Simulation summary

crystal; symmetry; case; functional; remark; axial ⁴⁷Ti hyperfine coupling b (A∥ = a + 2b) [MHz]
4H-SiC; P63mc; O on C's site next to Ti on Si's site, 4H polytype, charge -1, spin 1/2, on the hexagonal site of C and the quasi-cubic site of Si, about Cs symmetry, nucleus: Ti with 1 O at 2.04 Å, 3 C at 2.07 to 2.30 Å and 1 Si at 2.61 Å, part of the defect and with the most spin; r2SCAN on HSE06 geometries; "transition-metal guests' couplings missed their lab check; the orbital term is left out, and may be large; in a test radical the isotropic part was over 25% off the all-electron value"; 9.88
HfO2; Pca21; Ti on Hf's site, charge -1, spin 1/2, about C1 symmetry, nucleus: Ti with 7 O at 2.03 to 2.39 Å, part of the defect and with the most spin; r2SCAN on HSE06 geometries; "transition-metal guests' couplings missed their lab check; the electron may be partly the host's own; the orbital term is left out, and may be large; in a test radical the isotropic part was over 25% off the all-electron value"; 16.6
wurtzite AlN; P63mc; Ti on Al's site next to Zn on Al's site, charge -1, spin 1/2, about Cs symmetry, nucleus: Ti with 4 N at 1.90 to 2.10 Å, part of the defect and with the most spin; r2SCAN on HSE06 geometries; "transition-metal guests' couplings missed their lab check; the orbital term is left out, and may be large; in a test radical the isotropic part was over 25% off the all-electron value"; 14.5
rutile titania; P42/mnm; W incorporated on the Ti sublattice, charge 0, spin 1, about Cs symmetry, nucleus: Ti with 6 O at 1.88 to 2.01 Å, 2.89 Å from the atom with the most spin; HSE06; "hardly checked against measurements for such a metal; the orbital term is left out, and may be large"; -0.43